Calculated properties

| Crystal | Symmetry | Case | experiment | Functional | Calculated bandgap energy [eV] |
|---|---|---|---|---|---|
| WCu | Pmma | on the lattice of WIr | - | vdW-DF3-opt1 | 0.00 |
| FeSnSi<sub>2</sub> (iron tin silicide) | Cmcm, No. 63 | lattice parameters set to FeAlSi<sub>2</sub> values | - | DFT-r2SCAN | 0.00 |
| V<sub>2</sub>Se<sub>3</sub> (vanadium selenide) | P-31c, No. 163 | lattice parameters set to Cr<sub>2</sub>Se<sub>3</sub> values | - | DFT-HSE06 | 0.00 |
| ramsdellite titania | Pnma, No. 62 | -1% biaxial strain parallel to (100) | unstrained TiO2 (tetragonal): band gap = 3.1 eV | GW (G0W0 from r2SCAN) | 4.18 |